With r2SCAN+SOC, we obtain for orthorhombic Ti4MgN5 (No. 71) a calculated bandgap energy of 0.00 eV.
With GLLB-SC, we obtain for orthorhombic ZrPbSe3 (No. 62) a me* of 0.73 m0.
Calculations on NaAg3HfTe4 (P-43m) with AM05 yield a V/N of 31.8 Å3/atom.
With optB86b-vdW, we obtain for cubic AlIr2Sc (No. 225) (with the lattice vectors of ScIr2Cd) a calculated bandgap energy of 0.00 eV.